DFT results

DD-r2SCAN run on monoclinic hafnia (P2₁/c, no. 14), vanadium-for-Hf substitution, N↑ − N↓ equivalent to 1 μB at q = 0 and 2 μB at q = -1 (remark: the host also self-traps holes; from an extrapolated curve; such barriers missed their lab check, and real ones can be far lower) finished: classical hole capture barrier at charge -1 from the configuration coordinate diagram = 0.64 eV
r2SCAN+rVV10 run on ferroelectric Pca2_1 Hf₀.₅Zr₀.₅O₂(001) film sandwiched between Pt(110) electrodes under short-circuit conditions, 8 cation planes thick, ordered alloy, fcc Pt strained to fit the film, abrupt single-domain model, polarization counted from cubic fluorite, polarized from bottom to top, with one O vacancy in the outermost layer at the top interface, one per 79 Å², neutral cell, planes counted from the interface that the polarization points away from (remark: not checked against measurements; the electrode is strained by up to 5.7%; an electrode reconstructed) finished: average atoms-in-molecules (AIM) charge per cation in cation layer 1 = 2.61 e, average atoms-in-molecules (AIM) charge per cation in cation layer 2 = 2.67 e, average atoms-in-molecules (AIM) charge per cation in cation layer 3 = 2.67 e, average atoms-in-molecules (AIM) charge per cation in cation layer 4 = 2.67 e, average atoms-in-molecules (AIM) charge per cation in cation layer 5 = 2.67 e, average atoms-in-molecules (AIM) charge per cation in cation layer 6 = 2.67 e
transition-state theory on optB88-vdW//r2SCAN+rVV10 run on bare TiN(100), reaction Ru(chd)(CO)3 → C9H7O3Ru* + H* (by C-H scission, on the surface's metal atoms; Ru(chd)(CO)3 = tricarbonyl(1,3-cyclohexadiene)ruthenium) at a full inhibitor layer of acetylacetone (enol) (bound by Hacac → C5H7O2* + ½ H2; 3.4 per nm²), 1.78 nm² cell, gas at 10 Pa (remark: not checked against measurements; from a constrained structure, not a true saddle; its electronic state is in doubt; the final products' energy is unknown; with estimated vibrations) finished: lg(r_net / s⁻¹) per site, competing pathways excluded, T = 150 °C = -55.5, lg(r_net / s⁻¹) per site, competing pathways excluded, T = 250 °C = -45.3, lg(r_net / s⁻¹) per site, competing pathways excluded, T = 350 °C = -38.3
HSE06 run on Si2ON2 (Cmc21), interstitial Ti (remark: a lower state may be missing; this method missed its lab check) finished: highest thermodynamically stable charge state = 3 e
r2SCAN+rVV10//rev-vdW-DF2 run on scission of surface-bound CCCHCC into surface-bound CCHCC and a carbon adatom on Ru(101̄1) (remark: the same calculation in rev-vdW-DF2 missed its lab check) finished: barrier height from the adsorbed reactant to the transition state = 0.88 eV
DD-r2SCAN run on sapphire (aluminum oxide), Co-for-Al substitution (Co_Al), lowest-energy configuration for each charge state (remark: the supercell may bias an open shell's anisotropy; not checked against measurements) finished: dΔE_f/dε for (001) in-plane biaxial strain (positive in tension), q = +1, εF = 0 at the VBM = 80 meV/%, strain derivative of the defect formation energy under uniaxial tension along [100], charge state +1, Fermi level at the VBM = 28 meV/%
r2SCAN-D4//ωB97X-D3(BJ) run on gas-phase dissociative ionization e⁻ + Ru(EtCp)Me(CO)2 → Ru(EtCp)(CO)2⁺ (rearranged) + CH3 + 2 e⁻ (remark: not checked against measurements) finished: thermochemical reaction threshold ΔE(0 K) = 8.94 eV
HSE06 run on isolated O adatom on an unsupported 1T-HfS₂ monolayer (remark: the same atoms are lower as another defect; such values missed their lab check) finished: ε(0/−2) − Ev = 2.34 eV, Ec − ε(0/−2) = -0.16 eV, vacuum-referenced (0/-2) charge transition level = -4.72 eV, ε(+2/0) − Ev = 0.15 eV, Ec − ε(+2/0) = 2.03 eV, vacuum-referenced (+2/0) charge transition level = -6.91 eV
ωB97X-D3(BJ) run on gaseous SbCl2Br⁺, doublet, cation of: bromodichloroantimony finished: harmonic frequency 1 of 6 (lowest to highest) = 93 cm-1, harmonic frequency 2 of 6 (lowest to highest) = 110 cm-1, harmonic frequency 3 of 6 (lowest to highest) = 128 cm-1, harmonic frequency 4 of 6 (lowest to highest) = 289 cm-1, harmonic frequency 5 of 6 (lowest to highest) = 424 cm-1, harmonic frequency 6 of 6 (lowest to highest) = 436 cm-1
PBEsol on HSE06 geometries run on wurtzite zinc oxide, N-for-O substitution (N_O), 0 charge state, S = 1/2, symmetry close to Cs (remark: its structure isn't quite that of the measured centre) finished: net spin magnetization summed over all N sites = 0.47 electrons, net spin magnetization summed over all O sites = 0.32 electrons, net spin magnetization summed over all Zn sites = 0.20 electrons
HSE06 (relaxed in HSE06) run on interstitial H₂ in low-density a-InGaZnO₄ (4.75 g/cm³), averaged over sites neighbouring voids (remark: a learned potential made the glass; not checked against measurements) finished: lowest single-hop barrier for H₂ dissociation into a metal-bound H and a hydroxyl in charge state 0 = 0.37 eV
r2SCAN+rVV10 run on polar orthorhombic (Pca21) HfO2 with Ce on 12.5% of the cation sites, (111) film at +2% biaxial strain, one quasi-random Hf28Ce4O64 cell finished: mean Bader net atomic charge on cerium = 2.41 e, mean Bader net atomic charge on hafnium = 2.73 e, mean Bader net atomic charge on oxygen = -1.35 e
HSE06-D3//r2SCAN+rVV10 run on SiMe3F adsorbed on Si0.5Ge0.5(100)-(2×1), with one H on each dimer atom, 0.82 intact molecules per nm² (remark: not checked against measurements; one random arrangement of the alloy) finished: binding energy to the surface (negative if bound) = -0.45 eV
PBEsol run on Al (Fm-3m), (557) surface, unreconstructed, vicinal to (111) (remark: not checked against measurements) finished: WF = 4.16 eV; vs measured: Al (fcc, Fm-3m): work function = 4.2 eV (photoelectric)
ωB97M-V/C-PCM//B3LYP-D4 run on SiF₃-OB(OH)₂ + OH⁻ reaction in water (Si–O cleavage, borosilicate glass cluster model), microsolvated by 3 extra waters, 1 mol/L etchant, associative route (remark: this method missed its lab check) finished: relative Gibbs energy of the pre-reactive complex (25 °C, separated reactants as zero) = -22.4 kJ mol⁻¹, free energy of TS1 (Si–O formation with H transfer) relative to the isolated reactants at 25 °C = -9.2 kJ mol⁻¹, free energy of intermediate 1 (adduct) at 25 °C with respect to the separated reactants = -91.6 kJ mol⁻¹, Gibbs free energy of TS2 (Si–O bond formation) relative to the separated reactants at 25 °C = -58.5 kJ mol⁻¹, G(INT2, adduct) − G(separated reactants) at 25 °C = -69.1 kJ mol⁻¹, free-energy change from the separated reactants to the third transition state at 25 °C (breaking of the Si-O bond and transfer of 3 H) = -24.5 kJ mol⁻¹
PBEsol run on Cu monomer at an A step (square microfacet) on Pt(111) finished: total-energy difference, adatom at the base of the step minus adatom on the terrace = -0.850 eV
ωB97X-D3(BJ) run on gaseous Ta(SiMe3)Cl4, name: tetrachloro(trimethylsilyl)tantalum finished: q_Hirshfeld(Ta) = 0.50 e, Hirshfeld charge on the trimethylsilyl ligand = 0.01 e, least positive Hirshfeld charge at a single Cl center = -0.13 e, Hirshfeld charge of the most positive chlorine atom = -0.12 e
r2SCAN+rVV10 run on fluorinated rutile GeO2(110), with 5.6 terminal F and 5.6 bridging F per nm², etch step *GeF2 + HF(g) → *GeF2-F + H (on 1 O) (HF splitting its H-F bond), at a site with one Ge that starts bonded to O at 1.84, O at 1.84, O at 1.86, O at 1.86, F at 1.92 and F at 1.92 Å, 1.07 nm² cell (remark: sensitive to the slab's thickness) finished: slab HOMO energy vs. vacuum before the reaction step = -9.76 eV, lowest unoccupied orbital energy of the initial slab on the absolute vacuum scale = -7.01 eV
RPBE on rescaled rev-vdW-DF2 geometries run on TiAl(110) (γ phase, Al termination) with Br on one top-plane Al site, hkl relative to the axes of the 4-atom unit cell (remark: the same calculation in rev-vdW-DF2 missed its lab check on pure metals) finished: substitution energy of Br for Al (Br referenced to gas-phase HBr minus ½ H₂, Al to solid Al) = 0.08 eV, segregation energy E_seg with respect to the same type of site at a depth of 5.5 Å (negative if this site is favoured) = -3.03 eV
B3LYP-D4/C-PCM with 12 explicit outer waters run on C₂H₂O₂S²⁻ anion in an aqueous medium, singlet; ligand, in any protonation state: thioglycolate finished: average hydrogen-bond number ⟨NHB⟩ (donor: solute, acceptor: outer waters) = 0.0, average number of H-bonds accepted from outer-shell waters = 8.7
ωB97M(2)//PBE0-D3(BJ) run on gas-phase reaction Mo(cod)(CO)4 → Mo(CO)4 + cod, cod: 1,5-cyclooctadiene (remark: not checked against measurements) finished: bond-breaking enthalpy at 298 K = 254.9 kJ mol⁻¹
r2SCAN run on AlOs (Pm3̄m, no. 221), C in an interstitial position (Cᵢ), lowest-energy site, C coordinated by 2 Al and 4 Os finished: net Bader charge of carbon = -1.54 e, QTAIM atomic basin volume of C = 9.3 Å³
HISS run on β-silicon nitride, H in an interstitial position (Hᵢ), overall spin moment 1 μB when the defect charge is 0, 0 μB when it is -1, metastable arrangement when it is -1 (remark: one charge is never the lowest (negative U)) finished: ΔQ (0/-1) = 2.86 amu^½ Å, largest atom displacement on changing charge state, 0/-1 = 0.75 angstrom
r2SCAN run on β-gallium(III) oxide, H–N complex (Hᵢ–N_O), lowest-energy configuration for each charge state (remark: not checked against measurements) finished: defect relaxation volume for q = 0 = 3.1 Å³, rate of change of formation energy with (001) in-plane biaxial tensile strain at charge 0 = -31 meV/%, strain derivative of the defect formation energy under uniaxial tension along [100], charge state 0 = 5 meV/%